r2SCAN on HSE06 geometries predicts that an Os atom occupying a Si lattice site in 4H-carborundum (4H polytype, charge +1, spin 1/2, on the quasi-cubic site of Si, about Cs symmetry, nucleus: C with 3 Si at 1.90 Å and 1 Os at 1.97 Å, 1.97 Å from the atom with the most spin) (remark: in a test radical the isotropic part was over 25% off the all-electron value) has an isotropic HFCC for ¹³C of -3.95 MHz and an axial component b of the carbon-13 hyperfine tensor (A∥ = a + 2b) of 3.44 MHz.